Calculated properties

| Formula | Symmetry | System | observed | Functional | Remark | Result |
|---|---|---|---|---|---|---|
| FrNa2AsO4 | I-42m, #121 | - | - | PBEsol | - | me* 0.37 m_e |
| SrLa2Ga3 | P4/mmm, #123 | - | - | r2SCAN+SOC | - | ΔHf -0.54 eV per atom |
| NbPtSi | P4/nmm, #129 | - | - | HSE06 | - | elastic constant C33 434.2 GPa; elastic constant C44 95.82 GPa; Poisson's ratio from the Hill-averaged bulk and shear moduli 0.295; longitudinal wave speed cL in a polycrystal 5.791 km/s; aggregate shear-wave velocity VS 3.124 km/s; Debye temperature from elastic wave velocities 417.9 K |
| ordered Zr2In0.5Ga0.5 | C2/m, #12 | - | - | vdW-DF3-opt1 | - | density of electronic states g(E) within roughly 0.2 eV on either side of the Fermi level 0.760 states/eV per atom |
| MnNi3Ga2 | P-3m1, #164 | +1.5% isotropic strain within the (0001) plane | - | PBEsol | - | net magnetization 0.65 μ_B/atom |
| LaAgCdSb2 | P3m1, #156 | [11-20], [1-100] shear strain component = +1.5% | - | r2SCAN | without LO-TO splitting | top zone-centre optical mode 143 1/cm |
| CuGeSb | P2_13, #198 | - | - | HSE06 | doubtful | density of electronic states g(E) within roughly 0.4 eV on either side of the Fermi level 0.363 states/eV per atom |
| In4NP2As | R3m | at 6 GPa | - | SCAN | - | density of electronic states g(E) within roughly 0.2 eV on either side of the Fermi level 0.066 states/eV per atom |
| MnAu2 | I4/mmm, #139 | with the lattice vectors of TiAu2 | unstrained MnAu2 (tetragonal, I4/mmm): saturation moment per atom 1.16 μB (in a saturating field, field-induced ferromagnetic state, extrapolated to infinite field and 0 K, magnetization) | r2SCAN+rVV10 | - | net magnetization 1.40 μ_B/atom |
| NaAgAu2Se2 | C2/m, #12 | - | - | PBEsol | - | lowest ω_opt(Γ) (< 0 if imaginary) -48.68 1/cm; average high-frequency dielectric constant 8.278; zero-frequency electronic refractive index (directional average) 2.877 |
| NiPt5Fe2 | I4/mmm, #139 | -1.2% isotropic strain within the (001) plane | - | PBEsol+DMFT | - | maximum PM-phase persistent d-shell moment 2.846 μB; max. instantaneous d moment 2.999 μB |
| TiSnSe2Te2 | C2/m, #12 | - | - | PBEsol | - | lowest ω_opt(Γ) (< 0 if imaginary) 45.40 1/cm |
| VPbO2 | R-3m, #166 | uniaxially strained by -2% along [11-20] | - | LDA | - | theoretical band gap 0.00 eV |
| In2Pd3Zn | P4/mmm, #123 | - | - | SevenNet-0 (machine-learned potential) | - | shear modulus (VRH average) 16.78 GPa; Young's modulus (Voigt–Reuss–Hill average) 48.19 GPa; elastic constant C11 128.8 GPa; elastic constant C12 119.2 GPa; elastic constant C13 123.6 GPa; elastic constant C33 151.2 GPa |
| ZrTa2CN2 | I4mm | - | - | PBEsol | - | elastic constant C44 125.8 GPa; ab-plane unscreened plasma frequency 9.182 eV; basal-plane resistivity scaling figure of merit (ρ0λ) 5.519 10⁻¹⁶ Ω m²; Poisson's ratio from the Hill-averaged bulk and shear moduli 0.259; longitudinal wave speed cL in a polycrystal 6.496 km/s; aggregate shear-wave velocity VS 3.704 km/s |
| SrSc2O4 | C2/m, #12 | - | - | r2SCAN+D3(BJ) | - | lowest ω_opt(Γ) (< 0 if imaginary) 60.07 1/cm |
| MgAl2GeN4 | I-42m | - | - | HSE06 | - | theoretical minimum vertical band gap 4.734 eV |
| ordered Cd0.2Zn0.8Te0.8S0.2 | I-4, #82 | - | - | Stillinger-Weber (force field) | - | elastic constant C44 31.17 GPa; Poisson's ratio from the Hill-averaged bulk and shear moduli 0.325; longitudinal wave speed cL in a polycrystal 4.338 km/s; aggregate shear-wave velocity VS 2.209 km/s; Debye temperature from elastic wave velocities 244.1 K |
| LaYMn2Ru2P4 | C222, #21 | - | - | HSE03 | - | theoretical band gap 0.00 eV |
| InAl3Se4 | P63mc | - | - | rVV10 | - | lowest ω_opt(Γ) (< 0 if imaginary) 12.37 1/cm |
| Heusler MnPd2In | - | - | - | r2SCAN+SOC | - | net magnetization 1.10 μ_B/atom |
| Zr4CN3 | Cmmm, #65 | - | - | r2SCAN+SOC | - | density of electronic states g(E) within roughly 0.2 eV on either side of the Fermi level 0.290 states/eV per atom |
| Na4ZnAs2 | R-3m, #166 | -2.4% isotropic strain within the (0001) plane | - | r2SCAN | without LO-TO splitting | top zone-centre optical mode 337 1/cm |
| ordered Cd0.25Hg0.75TlCl | I-42m, #121 | - | - | PBEsol | - | theoretical band gap 0.00 eV |
| CsAuO2 | C2/m, #12 | - | - | HSE06 | - | photon energy at which the absorption coefficient reaches 10 μm⁻¹ 4.278 eV; reflectivity R(λ = 589 nm) 11.64 %; real refractive index (589 nm) 2.036; extinction coefficient κ (λ = 589 nm) 0.000; real refractive index (193 nm) 1.766 |
| Al2BiSbO8 | Cmmm | - | - | MGGAC | - | mh* (harmonic average over directions) 1.347 m_e |
| MoAgNi2 | I4/mmm, #139 | - | - | PBEsol | - | lowest ω_opt(Γ) (< 0 if imaginary) 169.8 1/cm |
| HfLi | P4/nmm | - | - | HSE06 | - | theoretical band gap 0.00 eV |
| Mg3BN3 | P4/mmm, #123 | - | - | HSE06 | - | theoretical band gap 1.36 eV |
| LuAlTa2O8 | Imm2, #44 | - | - | r2SCAN | - | D_calc 8.301 g cm⁻³; avg. NN distance rNN 1.965 Å; length of lattice vector a 6.629 Å; unit-cell edge length b 6.716 Å; unit cell dimension c 6.218 Å; average Lu-site bond length (6 nearest neighbors) 2.161 Å |
| Mn2FeSi | F-43m, #216 | - | - | PBEsol+DMFT | not the ground state | maximum PM-phase persistent d-shell moment 2.720 μB; max. instantaneous d moment 3.067 μB |
| RhNi2Al3 | P-3m1 | - | - | SevenNet-l3i5 (machine-learned potential) | - | shear modulus (VRH average) 36.96 GPa; Young's modulus (Voigt–Reuss–Hill average) 103.2 GPa; elastic constant C11 235.7 GPa; elastic constant C12 138.4 GPa; elastic constant C13 119.2 GPa; elastic constant C33 257.5 GPa |